Task: estimate the GGA-PBEsol result for the Ni-Cu-In compound Ni<sub>2</sub>CuIn (F-43m).
Answer: average volume per atom 12.9 Å3/atom

Task: estimate the PET-OMAD-S+D3(BJ) (machine-learned potential) result for gallium aluminum antimonide (Ga<sub>2</sub>Al<sub>3</sub>Sb<sub>5</sub>) (Imm2) (-1.5% equibiaxial strain in (100)).
Answer: average volume per atom 27.4 Å3/atom

Task: estimate the HSE result for zinc-blende cadmium sulfide (+1% strain applied along the [111] axis).
Answer: computed energy gap 1.72 eV
In the lab, unstrained CdS (sphalerite, F-43m) shows a band gap of 2.42 eV (298 K).

Task: estimate the HSE result for Pb<sub>2</sub>GeSiO<sub>8</sub> (Pm) (remark: doubtful: the step to a band edge, which was taken from another method's bands, may not hold here).
Answer: computed energy gap 1.24 eV

Task: estimate the PW91 result for PbZn<sub>3</sub>Se<sub>2</sub>Te<sub>2</sub> (Cm) (remark: doubtful: it includes the strain energy of another functional's geometry).
Answer: formation enthalpy -0.45 eV atom⁻¹

Q: What does GGA-PBE give for L12-ordered NiPt<sub>3</sub>?
A: The lattice parameter along the a axis is 3.876 Å, the density ρ is 18.36 g/cm^3 and the average nearest-neighbour interatomic distance is 2.741 Å.

Task: estimate the GGA-PBEsol result for zirconium titanate (P2<sub>1</sub>/m) (pressure: 5 GPa).
Answer: average volume per atom 10.5 Å3/atom

Q: What does GGA-PBEsol give for indium gallium selenide (InGaSe<sub>3</sub>) (R32) (in the InGaS<sub>3</sub> lattice) (remark: doubtful: the gap is so narrow that the bands may be crossed or inverted)?
A: The computed energy gap is 0.08 eV.

Q: What does GW (G0W0 from PBE) give for B2NP (P3m1)?
A: The computed energy gap is 1.25 eV.

Q: What does PET-OMat-S (machine-learned potential) give for HfBrCl (P4/nmm)?
A: The Hill shear modulus is 59.12 GPa, the isotropic Young's modulus in the Voigt–Reuss–Hill (VRH) scheme is 142.1 GPa, the elastic modulus C<sub>11</sub> is 152.8 GPa, the elastic modulus C<sub>12</sub> is 55.11 GPa, the elastic modulus C<sub>13</sub> is 31.23 GPa and the elastic modulus C<sub>33</sub> is 172.7 GPa.

Task: estimate the HSE06@PBE result for strontium carbide-I.
Answer: computed energy gap 2.93 eV

Task: estimate the LDA result for barium tungsten oxide (Ba<sub>3</sub>W<sub>2</sub>O<sub>8</sub>) (R-3m).
Answer: computed energy gap 0.00 eV

Task: estimate the PBE+D3(BJ) result for NbW3Se4Te4 (Pm).
Answer: lattice parameter along the a axis 5.932 Å, b-axis lattice constant 3.420 Å, lattice constant c 13.21 Å, density ρ 9.110 g/cm^3, average nearest-neighbour interatomic distance 2.614 Å and β angle of the conventional unit cell 90.02 °

Task: estimate the GGA-PBEsol result for Ni3S2 (R32).
Answer: density of states within about 0.2 eV of the Fermi energy 0.417 states/eV per atom

Task: estimate the LDA result for MgAuSn (F-43m) (on the lattice of MgCuSn).
Answer: computed energy gap 0.00 eV

Q: What does GGA-PBEsol give for rock-salt sodium chloride (-1.5% strain applied along the [111] axis)?
A: The lowest zone-centre optic mode frequency (negative when imaginary) is 170.9 1/cm, the orientationally averaged electronic relative permittivity ε<sub>r</sub>,∞ is 2.575, the n<sub>∞</sub> (orientational average) is 1.605 and the birefringence n<sub>∥</sub> − n<sub>⊥</sub> relative to the optic axis is -0.003.
Experimentally, unstrained NaCl (Fm-3m) has an electronic permittivity of 2.25 (table mostly at 300 K) and a refractive index of 1.54 (visible).